crystal; space group; system; functional; remark; theoretical band gap [eV]
Ni2Nb; Cmcm; (100) facet, 7.8 Å film; HSE; -; 0.0
Ni2PdCo3; P4/mmm; (101) facet, 7.3 Å film; HISS; -; 0.0
Ni3Fe2; C2/m; -; PBEsol+SOC; -; 0.0
AlGaIn2Te4; C2; (100) facet, 10.5 Å film; GGA-PBEsol; doubtful: the cells may differ in a second way, such as a distortion that only some of them made, so their differences needn't come from the stated change; 0.2